compound; space group; system; method; remark; result
dissociation step Al(CH3CH(CH2)CH3)F_ads → Al(CH3CH(CH2)CH3)_ads + F_ads at the Al/Ir-terminated (110) face of IrAl; -; -; RPBE//rev-vdW-DF2; -; ETS − EIS, with the adsorbed reactant as initial state 0.78 eV
gaseous Si(OMe)3(OiPr); -; name: isopropoxytrimethoxysilane; r2SCAN-D4//ωB97X-D3(BJ); not checked against measurements; "vertical IE 9.19 eV; adiabatic ionisation potential (AIP) 8.87 eV"
fluorine-doped In2O3 (Ia-3) containing 9.5×10²⁰ cm⁻³ of substitutional F_O (2.08% of that sublattice); -; periodic array of neutral dopants, at the undoped r2SCAN lattice, site symmetry 1; r²SCAN; not checked against measurements; "average F nearest-neighbor distance 2.325 Å; d_min(F–NN) 2.222 Å; length of the longest bond between fluorine and its nearest neighbours 2.432 Å; off-site displacement of the fluorine atom 0.12 Å; mean bond distance between the atom to be replaced and its first neighbours in the perfect host crystal 2.188 Å"
AlN(0001) with every outermost Al atom capped, 75% by NH2 and 25% by NH3; -; reaction N-H* + HfCp(OMe)3 → N-Hf(C5H5)(OMe)2* + MeOH (HfCp(OMe)3 = (cyclopentadienyl)trimethoxohafnium), 1.00 nm² slab cell, gas phase at 10 Pa; transition-state theory on HSE06-D3(BJ)//r2SCAN+rVV10; "r2SCAN+rVV10 missed its lab check on sticking probabilities; a lower path may exist; the polar slab has an unscreened field"; "log10 of the net turnover frequency in s⁻¹ at 150 °C, neglecting competing reactions -11.1; log10 of the net turnover frequency in s⁻¹ at 250 °C, neglecting competing reactions -10.0; log10 of the net turnover frequency in s⁻¹ at 350 °C, neglecting competing reactions -9.2; log10 of the net turnover frequency in s⁻¹ at 450 °C, neglecting competing reactions -8.7"
InGaZnO4 (amorphous, quench rate = 3 K/ps); -; "Zn atom (neighbours O at 1.87, 1.95, 2.02 and 2.13 Å; nearest metal Ga at 2.71 Å), quenched, defect-free, sample ID 2"; LAK ΔSCF on r2SCAN geometries; "not checked against measurements; a learned potential made the glass"; Zn 2p core-level shift (CLS) from the mean Zn binding energy in the pristine film 0.39 eV
bare molybdenum(110); -; "reaction Ru(EtCp)2 → Ru(EtCp)* + EtCp* (Ru(EtCp)2 = bis(ethylcyclopentadienyl)ruthenium) at a full inhibitor layer of 3-hexyne (bound by hexyne → C6H9* + ½ H2; 3.3 per nm²), less one molecule per cell,, 1.54 nm² slab cell, gas phase at 10 Pa"; transition-state theory on rev-vdW-DF2//r2SCAN+rVV10; "not checked against measurements; a spectator ligand has slipped on or left its metal; from a constrained structure, not a true saddle; the inhibitors move aside, over an unknown barrier; the product can fall back, so it assumes a further step that takes 1 s; with estimated vibrations"; "log10 of the net turnover frequency in s⁻¹ at 150 °C, neglecting competing reactions -23.7; log10 of the net turnover frequency in s⁻¹ at 250 °C, neglecting competing reactions -21.9; log10 of the net turnover frequency in s⁻¹ at 350 °C, neglecting competing reactions -20.6"
F-terminated Si(100)-(2×1), one F per dimer atom; -; "etch step (*Ge)(*Si)SiF2 → the surface without it + SiF2(g) (SiF2 leaving; once the site has reacted with 1 F2; Ge in place of one of the site's Si neighbours), 1.18 nm² slab cell"; RPBE//r2SCAN+rVV10; "r2SCAN+rVV10 missed its lab check on barriers; no saddle was found"; "ΔE‡ 1.73 eV; highest overall barrier between any state and a later state, with the desorption step counted 1.87 eV"
(441)/(225)[1-10] asymmetric tilt CSL boundary (Σ = 3) in B1-phase TiN; -; -; PBEsol; not checked against measurements; specific grain boundary energy 1.553 J/m^2
anatase TiO2 with 1 Ca for Ti and 1 O vacancy in 8 formula units; -; lowest arrangement found, stress-free, space group Cm, the ideal anatase cell's axes a ≤ b, single domain at 0 K and fixed strain; LDA; "the same calculation in r2SCAN+rVV10 missed its lab check; the anatase cell is probably only metastable; the cell is polar, so this may be a frozen ferroelectric's response"; "large-signal εr (E ∥ a, ±1 MV/cm) 39.3; dielectric polarisation induced along a by a 1 MV cm⁻¹ field 3.39 μC/cm²; capacitive energy density at an a-axis electric field of 1 MV/cm 1.68 J/cm³"
YPd2Ge; Pnma, orthorhombic; r2SCAN-optimized geometry, lattice parameters a > b > c; LAK; -; "Sharvin conductance per unit area through the (001) plane 0.165 ×10¹⁵ S/m²; Sharvin conductance per unit area through the (100) plane 0.225 ×10¹⁵ S/m²; Sharvin conductance per unit area through the (010) plane 0.302 ×10¹⁵ S/m²; Sharvin conductance per unit area through the (110) plane 0.254 ×10¹⁵ S/m²; Sharvin conductance per unit area through the (101) plane 0.195 ×10¹⁵ S/m²; Sharvin conductance per unit area through the (011) plane 0.226 ×10¹⁵ S/m²"
HfSi; Pnma, orthorhombic; complex of one Hf atom on an Si site and one Si vacancy; RPBE + transition-state theory with r2SCAN vibrations; the same calculation in r2SCAN missed its lab check on diffusion in compounds; log₁₀ of the defect's own diffusivity parallel to c (cm²/s, not multiplied by defect concentration) at 300 °C -29.0
diamond (C); -; substitutional copper (CuC), charge -1, spin 1, about C2v symmetry, nucleus: Cu with 8 C at 1.76 to 2.49 Å, part of the defect and with the most spin; DD-PBE0 on HSE06 geometries; "transition-metal guests' couplings missed their lab check; much of the isotropic part may be the PAW potential's error; the orbital term is left out, and may be large"; ⁶³Cu isotropic hyperfine constant -90.6 MHz